formula & space group & system & functional & remark & formation enthalpy [eV atom⁻¹] \\
\hline
InGaPAs & R3m & - & SevenNet-l3i5 (machine-learned potential) & - & -0.30 \\
Zn$_{3}$PbSSe$_{2}$Te & Pm & - & PBE & - & -0.52 \\
CaAl$_{2}$C$_{2}$ & P2/m & - & PBE & - & 0.14 \\
KScSn$_{2}$O$_{6}$ & Amm2 & - & r2SCAN & - & -2.20 \\
Sc$_{2}$In$_{3}$AlN$_{6}$ & Fmmm & Fmmm order with 67% unlike pairs & RPBE & doubtful: it includes the strain energy of another functional's geometry & -0.55 \\
SnReS$_{2}$Se$_{2}$ & P3m1 & - & optB88-vdW & - & -0.12 \\
Ge2N2O & Imm2 & - & r2SCAN & - & -0.63 \\
CaPbNb$_{2}$O$_{6}$ & Amm2 & - & PBEsol & - & -2.47 \\
Cr$_{2}$OSI$_{2}$ & Pmm2 & - & SCAN & doubtful: it includes the strain energy of another functional's geometry & -1.17 \\
CsRbMg$_{2}$Cl$_{6}$ & P$\bar{6}$m2 & - & LDA & - & -2.13 \\
hafnium(IV) nitride (Hf$_{3}$N$_{4}$) & I$\bar{4}$3d & - & MACE-MPA-0 (machine-learned potential) & - & -1.50 \\
InAl$_{5}$ & P2/m & - & MACE-MPA-0 (machine-learned potential) & - & 0.10 \\
perovskite cadmium metastannate & - & - & PBEsol & - & -1.49 \\
ZnFeO$_{2}$ & P4/mmm & - & PBEsol & - & -1.04 \\
Hf$_{2}$GeSiO$_{8}$ & C2/m & - & vdW-DF-C09 & - & -3.00 \\
PbZnS$_{2}$ & P3m1 & - & LDA & - & -0.64 \\